DFT results

With harmonic transition-state theory on RPBE//rev-vdW-DF2, we obtain for dissociation of adsorbed SiH2Cl2 into SiHCl2* and H* on Si-terminated CoSi2(111) bearing 1.8 PF3 per nm² (supercell area of 1.12 nm²) (remark: the reactant is unbound in this method, so this means little) a log10 of the forward rate coefficient in s⁻¹ at 200 °C of 5.8, a log10 of the forward rate coefficient in s⁻¹ at 300 °C of 6.9 and a log10 of the forward rate coefficient in s⁻¹ at 400 °C of 7.7.